DFT results

gas-phase dissociative ionization e⁻ + InMe(OEt) → In(OEt) + CH3⁺ + 2 e⁻ / PBE0-D3(BJ)//ωB97X-D3(BJ) (remark: not checked against measurements) / thermodynamic threshold (T = 0 K): 10.67 eV
interstitial Ir in amorphous Ta39Al14N47, inserted into the largest voids, then relaxed, average over sites / r2SCAN (remark: this method missed its lab check; a learned potential made the glass; the glass settled further at some sites; single hops understate the barrier to diffusion) / minimum migration energy for one hop: 1.50 eV / transition-state solution energy for the easiest hop, relative to bulk iridium: 2.28 eV
non-crystalline In-Zn oxide of metal composition In:Zn = 1:5, Zn atom (bonded to 4 O at 1.93 to 2.02 Å), quenched structure 2, no defects / HSE06 on r²SCAN geometries (remark: such values missed their lab check; a learned potential made the glass) / ⁶⁷Zn NQCC (C_Q): -19.8 MHz
substrate-free HfO2 film 2 cation layers thick, cut parallel to the (001) plane of the tetragonal P42/nmc crystal, orientation given for a 3.6 × 3.6 × 5.2 Å bulk cell, top and bottom each with 2 × (O exchanged for 2 F) per 25 Å² / r²SCAN+rVV10 (remark: not checked against measurements; the film left that phase as it relaxed, and what it became depends on the search) / excess stress per surface in the direction of the 5.04 Å cell edge (positive values tensile): 0.38 N/m / excess stress per surface transverse to the 5.04 Å cell edge (positive values tensile): -2.64 N/m / magnitude of the excess stress σ_xy per face (x along the 5.04 Å cell edge): 0.01 N/m
α-PbO2-type TiO2 with 2 Mg for Ti and 2 O vacancies in 8 formula units, relaxed to zero stress, lowest-energy configuration sampled, SG P1 / r²SCAN+rVV10 (remark: not checked against measurements; the α-PbO2-type cell is probably only metastable; the α-PbO2-type cell is partly reconstructed; the α-PbO2-type cell's phonons weren't tested) / average distance from Mg to its bonded neighbors: 2.037 angstrom / effective number of neighbours coordinating magnesium: 4.9 / average distance from Ti to its bonded neighbors: 1.919 angstrom / effective number of neighbours coordinating titanium: 5.2
amorphous InGaZnO4 of low density (5.53 g/cm³), Ga atom (bonded to 4 O; 3.23 Å from the defect) at interstitial H (charge -1; as H on metal; nearest metals In at 1.9 Å, In at 2.0 Å, Zn at 2.2 Å, Ga at 3.2 Å and Zn at 3.3 Å) / r2SCAN (remark: not checked against measurements; a learned potential made the glass; usually not the lowest form at this charge; without the cell's charged background, about 0.2 eV higher per unit of positive charge; with the core hole its sign may differ) / initial-state Ga 1s core-level shift (CLS) from the mean Ga binding energy in the defect-free film: 0.03 eV / initial-state contribution to the Ga 1s binding energy shift, referenced to the same atom with no defect present: 0.02 eV
C (Fd-3m), Ni on C's site, net spin 3 μB at charge -1 and 2 μB at charge -2 / HISS (remark: this method missed its lab check) / (-2/-1) thermodynamic transition level above the valence band edge: 5.03 eV / (-2/-1) thermodynamic transition level below the conduction band edge: 0.99 eV
non-crystalline In–Ga–Zn oxide with [In]:[Ga]:[Zn] = 1:1:2, In atom (with a share of the trapped electrons; neighbours O at 2.16, 2.23, 2.34 and 2.62 Å; nearest metal Zn at 2.73 Å; 3.13 Å from the defect) at interstitial H (charge -1; as a hydroxyl; nearest metals Zn at 2.4 Å, Ga at 2.6 Å, Ga at 2.7 Å, Zn at 3.0 Å and Ga at 3.0 Å) / r2SCAN (remark: not checked against measurements; a learned potential made the glass; metals trap two of the electrons, and in HSE06 such forms are almost never as stable as charge +1; without the cell's charged background, about 0.2 eV higher per unit of positive charge; with the core hole its sign may differ) / initial-state In 1s core-level shift (CLS) from the mean In binding energy in the defect-free film: 0.39 eV / initial-state contribution to the In 1s binding energy shift, referenced to the same atom with no defect present: 0.27 eV
4-atom Ru cluster on bare β-Si3N4(0001), minimum-energy configuration found, non-reacted with the surface / r²SCAN+rVV10 (remark: this method missed its lab check; an atom lies within the surface; the surface is metastable, as it has a lower form) / binding energy of one atom to the rest of the adsorbed cluster, relative to an isolated adatom (positive if bound): -0.45 eV
boron nitride (BN) (F-43m), tensile loading in the [110] direction, uniaxial stress state / r2SCAN / minimum phonon frequency over q-points commensurate with a small supercell at a tensile strain of 10% (excluding acoustic modes at Γ, imaginary given as negative): 15.24 THz / minimum phonon frequency over q-points commensurate with a small supercell at a tensile strain of 12.5% (excluding acoustic modes at Γ, imaginary given as negative): 14.37 THz
IrCl(CO)3_ads + Zn(C2H5)_ads → Zn(C2H5)Cl_ads + Ir(CO)3_ads over Ir(111) / optB88-vdW//rev-vdW-DF2 (remark: this method puts whole depositions too far uphill; a bond is so stretched that an adsorbate may be little more than its pieces) / reaction energy for separately adsorbed reactants and products: -0.01 eV
amorphous Al2O3 with 7.2 F per nm², Si atom (bonded to 3 C and Cl) of intact adsorbed SiMe3Cl, coverage 0.90 per nm² / HSE06 ΔSCF on r²SCAN+rVV10 geometries (remark: its lab check passed, but had no case like this; one small patch, and a learned potential made the glass; the surface is metastable, as it has a lower form) / BE(Si 2p3/2) relative to E_vac of the surface prior to adsorption (single-line experimental calibration): 107.71 eV